| Compound | Space group | Case | Theory | Remark | Result |
|---|---|---|---|---|---|
| elementary step CH3NH* + * → CH2NH* + H* on Ir(111) | - | - | rev-vdW-DF2 | not checked against measurements | ΔE_rxn (species adsorbed separately) -0.31 eV |
| interstitial F in amorphous In-Zn oxide (In:Zn = 1:5) | - | mean over sites, Fermi level at the conduction band minimum, against ½F2 | DD-PBE0 | a learned potential made the glass; not checked against measurements | defect formation energy, q = -1 -3.38 eV |
| Si0.5Ge0.5(100)-(2×1), with one H on each dimer atom, then modified (H replaced by F: 1.6 per nm²) | - | recoil ejection of F from the surface, kick along the outward normal to the F atom, which has 1 F-Si bond to the surface and is outermost, 1.22 nm² cell at 0 K, one trajectory after a recoil of 6.783 eV | r²SCAN molecular dynamics | - | outward z-displacement of F at time 6.78 fs 0.53 Å; outward z-displacement of F at time 14.9 fs 1.06 Å; outward z-displacement of F at time 23.9 fs 1.54 Å; outward z-displacement of F at time 35.9 fs 2.04 Å; outward z-displacement of F at time 49.4 fs 2.51 Å; outward z-displacement of F at time 65.9 fs 3.02 Å |
| wurtzite AlN with Sc on 33.3% of the cation sites | - | (0001) film at -3% biaxial strain, one quasi-random Al32Sc16N48 cell, lowest unconstrained path found for polarization reversal in 48 formula units | HSE06 on r²SCAN+rVV10 geometries | - | calculated energy gap (at the transition state) 4.30 eV |
| single Cu atom adsorbed on a free-standing 1H-MoS2 monolayer containing one substitutional Nb at one Mo site | - | - | HSE06+rVV10 on r²SCAN+rVV10 geometries | not checked against measurements | Eb for penetration through the sheet, from the landing site 5.03 eV |
| bare (111)-oriented rhodium surface | - | surface Rh atom (bonded to H and 9 Rh; level with the adsorbate-free surface's top heavy atom; one of 4 alike) beside reacted H2 (split into 2 × H (on Rh)), 1.01 nm⁻² coverage | r²SCAN on r²SCAN+rVV10 geometries | other products may be lower | ground-state partial charge on Rh from Bader analysis 0.01 e; final-state Bader charge of Rh, including the core-hole charge -0.11 e |
| N_O in amorphous In-Ga oxide (In:Ga = 1:2) | - | host O site with Ga/In/In/Ga neighbours originally at 1.85/2.12/2.19/2.21 Å | DFT (r2SCAN) | a learned potential made the glass; not checked against measurements, and a related check on crystals missed; one site in one model | reaction energy for filling the oxygen vacancy with ½N2 (charge state 0 → -1, Fermi level at the CBM, negative if favorable) -0.85 eV; reaction energy for filling the oxygen vacancy with ½N2 (charge state +2 → -1, Fermi level at the CBM, negative if favorable) -1.22 eV |
| Cu2O | Pn-3m, No. 224 | Na_Cu defect, charge 0, atom: Cu with 2 O at 1.83 to 1.84 Å, 3.1 Å from the defect | r²SCAN ΔSCF | such values missed their lab check, which had only other elements | Cu 2p binding energy shift with respect to the pristine bulk 0.16 eV; initial-state component of the copper 2p XPS chemical shift, referenced to the defect-free host 0.09 eV; final-state term of the Cu 2p CLS (referenced to the defect-free bulk) 0.07 eV |